{"formula": "hydrolytic cleavage of the silicon–oxygen bond of the SiO₂ model compound Si(OH)₃-OSiH₃ facilitated by aqueous H₃PO₄", "case": "3 further explicit waters, etchant at 1 mol/L, associative path", "xc": "ωB97M-V/SMD//B3LYP-D4", "remark": "this method missed its lab check", "third-intermediate (adduct) electronic energy relative to the reactants at infinite separation [kJ mol⁻¹]": 1.3}
{"formula": "reaction in which OH⁻ cleaves the Ge–N bond of GeF₃-NH₂, a model fragment of an oxidised germanium nitride surface, in an aqueous medium", "case": "3 further explicit waters, etchant at 1 mol/L, associative path", "xc": "ωB97M-V/SMD//B3LYP-D4", "remark": "this method missed its lab check", "third-intermediate (adduct) electronic energy relative to the reactants at infinite separation [kJ mol⁻¹]": -224.0, "ΔE_el(separated reactants → TS4, Ge–N scission) [kJ mol⁻¹]": -167.9, "product complex (PC) electronic energy relative to infinitely separated reactants [kJ mol⁻¹]": -190.1}